Formula  Case  Theory  Remark  Result
amorphous SiBCN with 8 at.% H (Si₂₈B₂₄N₅₄C₈H₁₀ model)  reaction Si-N + NH3 → Si-NH2 + H-N of one molecule with one Si-N bond, at one 1.71 Å bond picked for a low transition state, with the attacked Si bonded to 2 N and 1 C, and the leaving N to 3 Si at angles of 112° and 114° to the bond  r2SCAN+rVV10  this method missed its lab check on reaction energies; the glass is a bond-switching model; this glass's gap and easiest reactions may be those of defects; the attacked bond doesn't fully break  Gibbs free energy of reaction at 25 °C with each gas at 1 bar -0.37 eV; Gibbs free energy of reaction at 400 °C with each gas at 1 bar 0.28 eV; Gibbs free energy of reaction at 900 °C with each gas at 1 bar 1.11 eV
glassy Si₂N₂O  reaction Si-N + H2O → Si-OH + H-N of one molecule with one Si-N bond, at one 1.79 Å bond picked for a low transition state, with the attacked Si bonded to 4 N, and the leaving N to 3 Si at angles of 93° and 156° to the bond  r2SCAN+rVV10  this method missed its lab check on reaction energies; a learned potential made the glass  Gibbs free energy of reaction at 25 °C with each gas at 1 bar -0.62 eV; Gibbs free energy of reaction at 400 °C with each gas at 1 bar 0.00 eV; Gibbs free energy of reaction at 900 °C with each gas at 1 bar 0.78 eV
hydrogenated amorphous silicon carbonitride (SiCN:H) with 39% H (modelled as Si36N22C28H54)  reaction Si-CH3 + HCl → Si-Cl + CH4 of one molecule with one Si-CH3 bond, at one 1.87 Å bond picked for a low transition state, with the attacked Si bonded to 1 N and 3 C, and the leaving C to 3 H and 1 Si at angles of 111°, 111° and 112° to the bond  r2SCAN+rVV10  this method missed its lab check on reaction energies; the glass is a bond-switching model  ΔGr (byproduct removed to the gas phase, T = 25 °C, pi = 1 bar for every gas) -1.21 eV; ΔGr (byproduct removed to the gas phase, T = 400 °C, pi = 1 bar for every gas) -1.17 eV; ΔGr (byproduct removed to the gas phase, T = 900 °C, pi = 1 bar for every gas) -1.08 eV
low-k organosilicate glass (SiCOH) with a 1:1 CH3:Si ratio (Si₂₂C₂₂O₃₃H₆₆ supercell)  reaction Si-CH3 + HF → Si-F + CH4 of one molecule with one Si-CH3 bond, at one 1.84 Å bond picked as typical, with the attacked Si bonded to 3 O and 1 C, and the leaving C to 3 H and 1 Si at angles of 110°, 111° and 112° to the bond  r2SCAN+rVV10  this method missed its lab check on reaction energies; the glass is a bond-switching model  ΔGr (byproduct removed to the gas phase, T = 25 °C, pi = 1 bar for every gas) -1.59 eV; ΔGr (byproduct removed to the gas phase, T = 400 °C, pi = 1 bar for every gas) -1.56 eV; ΔGr (byproduct removed to the gas phase, T = 900 °C, pi = 1 bar for every gas) -1.48 eV
amorphous SiO2 with one OH group to six Si (modelled as Si36O75H6)  reaction Si-O + NH3 → Si-NH2 + H-O of one molecule with one Si-O bond, at one 1.62 Å bond picked for a low product, with the attacked Si bonded to 4 O, and the leaving O to 2 Si at an angle of 152° to the bond  r2SCAN+rVV10  this method missed its lab check on reaction energies; the glass is a bond-switching model  Gibbs free energy of reaction at 25 °C with each gas at 1 bar 0.16 eV; Gibbs free energy of reaction at 400 °C with each gas at 1 bar 0.80 eV; Gibbs free energy of reaction at 900 °C with each gas at 1 bar 1.60 eV
carbon-doped oxide (SiCOH) with one CH3 for every three Si (amorphous Si₃₀C₁₀O₅₅H₃₀ model)  reaction Si-CH3 + H2 → Si-H + CH4 of one molecule with one Si-CH3 bond, at one 1.84 Å bond picked as typical, with the attacked Si bonded to 3 O and 1 C, and the leaving C to 3 H and 1 Si at angles of 111°, 111° and 111° to the bond  r2SCAN+rVV10  this method missed its lab check on reaction energies; the glass is a bond-switching model  ΔGr (byproduct removed to the gas phase, T = 25 °C, pi = 1 bar for every gas) 0.12 eV; ΔGr (byproduct removed to the gas phase, T = 400 °C, pi = 1 bar for every gas) 0.08 eV; ΔGr (byproduct removed to the gas phase, T = 900 °C, pi = 1 bar for every gas) 0.09 eV
organosilicate glass (SiCOH) with CH3/Si = 2/3 (Si₂₇C₁₈O₄₅H₅₄ model)  reaction Si-O + H2O → Si-OH + H-O of one molecule with one Si-O bond, at one 1.61 Å bond picked for a low transition state, with the attacked Si bonded to 4 O, and the leaving O to 2 Si at an angle of 133° to the bond  r2SCAN+rVV10  this method missed its lab check on reaction energies; the glass is a bond-switching model  Gibbs free energy of reaction at 25 °C with each gas at 1 bar 0.37 eV; Gibbs free energy of reaction at 400 °C with each gas at 1 bar 0.98 eV; Gibbs free energy of reaction at 900 °C with each gas at 1 bar 1.74 eV
amorphous SiO2  reaction Si-O + H2 → Si-H + H-O of one molecule with one Si-O bond, at one 1.62 Å bond picked for a low transition state, with the attacked Si bonded to 4 O, and the leaving O to 2 Si at an angle of 132° to the bond  r2SCAN+rVV10  this method missed its lab check on reaction energies; a learned potential made the glass  Gibbs free energy of reaction at 25 °C with each gas at 1 bar 1.01 eV; Gibbs free energy of reaction at 400 °C with each gas at 1 bar 1.48 eV; Gibbs free energy of reaction at 900 °C with each gas at 1 bar 2.11 eV
a-SiN:H with 20 at.% H (Si₄₄N₆₂H₂₆ model)  reaction Si-N + CH3OH → Si-OCH3 + H-N of one molecule with one Si-N bond, at one 1.76 Å bond picked as typical, with the attacked Si bonded to 4 N, and the leaving N to 3 Si at angles of 120° and 122° to the bond  r2SCAN+rVV10  this method missed its lab check on reaction energies; the glass is a bond-switching model; the attacked bond doesn't fully break; includes a lasting rearrangement of the glass  Gibbs free energy of reaction at 25 °C with each gas at 1 bar 3.03 eV; Gibbs free energy of reaction at 400 °C with each gas at 1 bar 3.79 eV; Gibbs free energy of reaction at 900 °C with each gas at 1 bar 4.77 eV
glassy ZrSiO₄  reaction Si-O + H2O → Si-OH + H-O of one molecule with one Si-O bond, at one 1.64 Å bond picked for a low transition state, with the attacked Si bonded to 4 O, and the leaving O to 1 Si and 2 Zr at angles of 100° and 137° to the bond  r2SCAN+rVV10  this method missed its lab check on reaction energies; a learned potential made the glass; other bonds change too; the search is unsure in glasses with a metal; the attacked bond doesn't fully break  Gibbs free energy of reaction at 25 °C with each gas at 1 bar 0.00 eV; Gibbs free energy of reaction at 400 °C with each gas at 1 bar 0.61 eV; Gibbs free energy of reaction at 900 °C with each gas at 1 bar 1.38 eV
glassy Na₂Si₂O₅  reaction Na-O + H2O → Na-OH + H-O of one molecule with one Na-O bond, at one 2.48 Å bond picked for a low transition state, with the attacked Na bonded to 4 O, and the leaving O to 1 Si and 3 Na at angles of 96°, 120° and 121° to the bond  r2SCAN+rVV10  this method missed its lab check on reaction energies; a learned potential made the glass; other bonds change too; the search is unsure in glasses with a metal; includes a lasting rearrangement of the glass  Gibbs free energy of reaction at 25 °C with each gas at 1 bar -0.29 eV; Gibbs free energy of reaction at 400 °C with each gas at 1 bar 0.31 eV; Gibbs free energy of reaction at 900 °C with each gas at 1 bar 1.06 eV
silicon-rich amorphous SiN:H network in which H makes up 13% of the atoms (Si₅₂N₅₆H₁₆ cell)  reaction Si-N + NH3 → Si-NH2 + H-N of one molecule with one Si-N bond, at one 1.78 Å bond picked as typical, with the attacked Si bonded to 3 N and 1 Si, and the leaving N to 3 Si at angles of 116° and 122° to the bond  r2SCAN+rVV10  this method missed its lab check on reaction energies; the glass is a bond-switching model; the attacked bond doesn't fully break  Gibbs free energy of reaction at 25 °C with each gas at 1 bar 2.10 eV; Gibbs free energy of reaction at 400 °C with each gas at 1 bar 2.75 eV; Gibbs free energy of reaction at 900 °C with each gas at 1 bar 3.57 eV
glassy HfSiO₄  reaction Hf-O + H2 → Hf-H + H-O of one molecule with one Hf-O bond, at one 2.07 Å bond picked as typical, with the attacked Hf bonded to 6 O, and the leaving O to 1 Si and 2 Hf at angles of 100° and 141° to the bond  r2SCAN+rVV10  this method missed its lab check on reaction energies; a learned potential made the glass; other bonds change too; the search is unsure in glasses with a metal; the attacked bond doesn't fully break  Gibbs free energy of reaction at 25 °C with each gas at 1 bar 1.96 eV; Gibbs free energy of reaction at 400 °C with each gas at 1 bar 2.47 eV; Gibbs free energy of reaction at 900 °C with each gas at 1 bar 3.16 eV
glassy Ga₂O₃  reaction Ga-O + H2O → Ga-OH + H-O of one molecule with one Ga-O bond, at one 1.84 Å bond picked as typical, with the attacked Ga bonded to 4 O, and the leaving O to 3 Ga at angles of 114° and 114° to the bond  r2SCAN+rVV10  this method missed its lab check on reaction energies; a learned potential made the glass; other bonds change too; the search is unsure in glasses with a metal; the attacked bond doesn't fully break  Gibbs free energy of reaction at 25 °C with each gas at 1 bar 0.37 eV; Gibbs free energy of reaction at 400 °C with each gas at 1 bar 1.04 eV; Gibbs free energy of reaction at 900 °C with each gas at 1 bar 1.89 eV
phosphosilicate glass with one P to eight Si (modelled as Si32P4O74)  reaction Si-O + HF → Si-F + H-O of one molecule with one Si-O bond, at one 1.63 Å bond picked for a low product, with the attacked Si bonded to 4 O, and the leaving O to 2 Si at an angle of 156° to the bond  r2SCAN+rVV10  this method missed its lab check on reaction energies; the glass is a bond-switching model  Gibbs free energy of reaction at 25 °C with each gas at 1 bar -0.48 eV; Gibbs free energy of reaction at 400 °C with each gas at 1 bar 0.08 eV; Gibbs free energy of reaction at 900 °C with each gas at 1 bar 0.81 eV
amorphous organosilica (SiCOH) with a quarter of its siloxane linkages replaced by Si-CH₂-Si (represented by Si₃₂C₁₆O₄₈H₃₂)  reaction Si-O + HF → Si-F + H-O of one molecule with one Si-O bond, at one 1.62 Å bond picked as typical, with the attacked Si bonded to 4 O, and the leaving O to 2 Si at an angle of 144° to the bond  r2SCAN+rVV10  this method missed its lab check on reaction energies; the glass is a bond-switching model  Gibbs free energy of reaction at 25 °C with each gas at 1 bar 0.69 eV; Gibbs free energy of reaction at 400 °C with each gas at 1 bar 1.26 eV; Gibbs free energy of reaction at 900 °C with each gas at 1 bar 2.01 eV
amorphous SiOCN with 11 at.% H (Si₄₀O₄₀N₁₈C₁₀H₁₄ model)  reaction Si-N + NH3 → Si-NH2 + H-N of one molecule with one Si-N bond, at one 1.8 Å bond picked for a low transition state, with the attacked Si bonded to 1 O, 2 N and 1 C, and the leaving N to 3 Si at angles of 111° and 131° to the bond  r2SCAN+rVV10  this method missed its lab check on reaction energies; the glass is a bond-switching model  Gibbs free energy of reaction at 25 °C with each gas at 1 bar -0.03 eV; Gibbs free energy of reaction at 400 °C with each gas at 1 bar 0.61 eV; Gibbs free energy of reaction at 900 °C with each gas at 1 bar 1.43 eV
glassy Ta₂O₅  reaction Ta-O + H2O → Ta-OH + H-O of one molecule with one Ta-O bond, at one 1.92 Å bond picked for a low product, with the attacked Ta bonded to 6 O, and the leaving O to 2 Ta at an angle of 143° to the bond  r2SCAN+rVV10  this method missed its lab check on reaction energies; a learned potential made the glass; other bonds change too; the search is unsure in glasses with a metal; the attacked bond doesn't fully break  Gibbs free energy of reaction at 25 °C with each gas at 1 bar -0.79 eV; Gibbs free energy of reaction at 400 °C with each gas at 1 bar -0.14 eV; Gibbs free energy of reaction at 900 °C with each gas at 1 bar 0.67 eV
glassy MgSiO₃  reaction Si-O + HF → Si-F + H-O of one molecule with one Si-O bond, at one 1.62 Å bond picked as typical, with the attacked Si bonded to 4 O, and the leaving O to 1 Si and 2 Mg at angles of 98° and 130° to the bond  r2SCAN+rVV10  this method missed its lab check on reaction energies; a learned potential made the glass; other bonds change too; the search is unsure in glasses with a metal  Gibbs free energy of reaction at 25 °C with each gas at 1 bar 0.29 eV; Gibbs free energy of reaction at 400 °C with each gas at 1 bar 0.85 eV; Gibbs free energy of reaction at 900 °C with each gas at 1 bar 1.57 eV
glassy TiSi₂O₆  reaction Ti-O + H2O → Ti-OH + H-O of one molecule with one Ti-O bond, at one 1.8 Å bond picked as typical, with the attacked Ti bonded to 5 O, and the leaving O to 1 Si and 1 Ti at an angle of 123° to the bond  r2SCAN+rVV10  this method missed its lab check on reaction energies; a learned potential made the glass; other bonds change too; the search is unsure in glasses with a metal; the attacked bond doesn't fully break  Gibbs free energy of reaction at 25 °C with each gas at 1 bar 0.42 eV; Gibbs free energy of reaction at 400 °C with each gas at 1 bar 1.06 eV; Gibbs free energy of reaction at 900 °C with each gas at 1 bar 1.88 eV
H-free amorphous silicon oxycarbide with 9 at.% C (Si₄₂C₁₀O₆₄ model)  reaction Si-O + HCl → Si-Cl + H-O of one molecule with one Si-O bond, at one 1.7 Å bond picked for a low transition state, with the attacked Si bonded to 3 O and 1 C, and the leaving O to 2 Si at an angle of 125° to the bond  r2SCAN+rVV10  this method missed its lab check on reaction energies; the glass is a bond-switching model  Gibbs free energy of reaction at 25 °C with each gas at 1 bar -0.41 eV; Gibbs free energy of reaction at 400 °C with each gas at 1 bar 0.17 eV; Gibbs free energy of reaction at 900 °C with each gas at 1 bar 0.90 eV
glassy Zr₂Al₂O₇  reaction Zr-O + H2O → Zr-OH + H-O of one molecule with one Zr-O bond, at one 2.23 Å bond picked for a low transition state, with the attacked Zr bonded to 7 O, and the leaving O to 3 Zr at angles of 87° and 146° to the bond  r2SCAN+rVV10  this method missed its lab check on reaction energies; a learned potential made the glass; other bonds change too; the search is unsure in glasses with a metal; the molecule falls apart with no barrier  Gibbs free energy of reaction at 25 °C with each gas at 1 bar -0.37 eV; Gibbs free energy of reaction at 400 °C with each gas at 1 bar 0.31 eV; Gibbs free energy of reaction at 900 °C with each gas at 1 bar 1.20 eV
a-C:H with 36 at.% H (modeled as C₉₆H₅₄)  reaction C=C + HF → C(F)-CH of one molecule with one C=C bond, at one 1.37 Å bond picked for a low product, with the attacked C bonded to 1 H and 2 C, and the double bond's other C to 3 C at angles of 108° and 127° to the bond  r2SCAN+rVV10  this method missed its lab check on reaction energies; the glass is a bond-switching model  Gibbs free energy of reaction at 25 °C with each gas at 1 bar -0.75 eV; Gibbs free energy of reaction at 400 °C with each gas at 1 bar -0.13 eV; Gibbs free energy of reaction at 900 °C with each gas at 1 bar 0.68 eV
glassy HfAl₂O₅  reaction Hf-O + H2O → Hf-OH + H-O of one molecule with one Hf-O bond, at one 2 Å bond picked as typical, with the attacked Hf bonded to 7 O, and the leaving O to 1 Al and 2 Hf at angles of 103° and 121° to the bond  r2SCAN+rVV10  this method missed its lab check on reaction energies; a learned potential made the glass; other bonds change too; the search is unsure in glasses with a metal; the attacked bond doesn't fully break  Gibbs free energy of reaction at 25 °C with each gas at 1 bar 0.61 eV; Gibbs free energy of reaction at 400 °C with each gas at 1 bar 1.27 eV; Gibbs free energy of reaction at 900 °C with each gas at 1 bar 2.12 eV
glassy HfO₂  reaction Hf-O + HF → Hf-F + H-O of one molecule with one Hf-O bond, at one 2.17 Å bond picked as typical, with the attacked Hf bonded to 7 O, and the leaving O to 4 Hf at angles of 101°, 106° and 130° to the bond  r2SCAN+rVV10  this method missed its lab check on reaction energies; a learned potential made the glass; other bonds change too; the search is unsure in glasses with a metal; the molecule splits at another bond first; the attacked bond doesn't fully break  Gibbs free energy of reaction at 25 °C with each gas at 1 bar 0.50 eV; Gibbs free energy of reaction at 400 °C with each gas at 1 bar 1.09 eV; Gibbs free energy of reaction at 900 °C with each gas at 1 bar 1.86 eV
fluorinated silica glass (SiOF) at 7 at.% F (simulated as Si₃₆F₈O₆₈)  reaction Si-F + H2O → Si-OH + HF of one molecule with one Si-F bond, at one 1.58 Å bond picked for a low transition state, with the attacked Si bonded to 1 F and 3 O, and the leaving F to 1 Si  r2SCAN+rVV10  this method missed its lab check on reaction energies; the glass is a bond-switching model  ΔGr (byproduct removed to the gas phase, T = 25 °C, pi = 1 bar for every gas) 0.33 eV; ΔGr (byproduct removed to the gas phase, T = 400 °C, pi = 1 bar for every gas) 0.37 eV; ΔGr (byproduct removed to the gas phase, T = 900 °C, pi = 1 bar for every gas) 0.41 eV
amorphous Si₂₈B₆P₄O₇₅ (BPSG, 3 B : 2 P : 14 Si)  reaction P-O + H2O → P-OH + H-O of one molecule with one P-O bond, at one 1.58 Å bond picked for a low product, with the attacked P bonded to 4 O, and the leaving O to 1 P and 1 Si at an angle of 122° to the bond  r2SCAN+rVV10  this method missed its lab check on reaction energies; the glass is a bond-switching model; other bonds change too  Gibbs free energy of reaction at 25 °C with each gas at 1 bar -0.20 eV; Gibbs free energy of reaction at 400 °C with each gas at 1 bar 0.42 eV; Gibbs free energy of reaction at 900 °C with each gas at 1 bar 1.20 eV
amorphous Al2SiO5  reaction Si-O + NH3 → Si-NH2 + H-O of one molecule with one Si-O bond, at one 1.61 Å bond picked as typical, with the attacked Si bonded to 4 O, and the leaving O to 1 Si and 1 Al at an angle of 150° to the bond  r2SCAN+rVV10  this method missed its lab check on reaction energies; a learned potential made the glass; other bonds change too; the search is unsure in glasses with a metal; the attacked bond doesn't fully break  Gibbs free energy of reaction at 25 °C with each gas at 1 bar 2.11 eV; Gibbs free energy of reaction at 400 °C with each gas at 1 bar 2.79 eV; Gibbs free energy of reaction at 900 °C with each gas at 1 bar 3.66 eV
amorphous Si₄₄O₆₆ cell representing SiOₓ at x = 1.5  reaction Si-O + HF → Si-F + H-O of one molecule with one Si-O bond, at one 1.63 Å bond picked as typical, with the attacked Si bonded to 3 O and 1 Si, and the leaving O to 2 Si at an angle of 146° to the bond  r2SCAN+rVV10  this method missed its lab check on reaction energies; the glass is a bond-switching model  Gibbs free energy of reaction at 25 °C with each gas at 1 bar 0.61 eV; Gibbs free energy of reaction at 400 °C with each gas at 1 bar 1.17 eV; Gibbs free energy of reaction at 900 °C with each gas at 1 bar 1.88 eV
glassy AlN  reaction Al-N + HF → Al-F + H-N of one molecule with one Al-N bond, at one 2.04 Å bond picked for a low transition state, with the attacked Al bonded to 4 N, and the leaving N to 4 Al at angles of 87°, 114° and 116° to the bond  r2SCAN+rVV10  this method missed its lab check on reaction energies; a learned potential made the glass; the search is unsure in glasses with a metal; the molecule falls apart with no barrier  Gibbs free energy of reaction at 25 °C with each gas at 1 bar -1.28 eV; Gibbs free energy of reaction at 400 °C with each gas at 1 bar -0.68 eV; Gibbs free energy of reaction at 900 °C with each gas at 1 bar 0.09 eV
glassy Al₃O₃N  reaction Al-O + H2O → Al-OH + H-O of one molecule with one Al-O bond, at one 1.77 Å bond picked for a low product, with the attacked Al bonded to 3 O and 1 N, and the leaving O to 3 Al at angles of 92° and 134° to the bond  r2SCAN+rVV10  this method missed its lab check on reaction energies; a learned potential made the glass; other bonds change too; the search is unsure in glasses with a metal; the molecule splits at another bond first  Gibbs free energy of reaction at 25 °C with each gas at 1 bar -0.41 eV; Gibbs free energy of reaction at 400 °C with each gas at 1 bar 0.26 eV; Gibbs free energy of reaction at 900 °C with each gas at 1 bar 1.12 eV
amorphous SiOₓ with x = 1.75 (modelled as Si40O70)  reaction Si-Si + HF → Si-F + H-Si of one molecule with one Si-Si bond, at one 2.29 Å bond picked for a low transition state, with the attacked Si bonded to 3 O and 1 Si, and the leaving Si to 3 O and 1 Si at angles of 100°, 109° and 120° to the bond  r2SCAN+rVV10  this method missed its lab check on reaction energies; the glass is a bond-switching model  Gibbs free energy of reaction at 25 °C with each gas at 1 bar -0.69 eV; Gibbs free energy of reaction at 400 °C with each gas at 1 bar -0.09 eV; Gibbs free energy of reaction at 900 °C with each gas at 1 bar 0.70 eV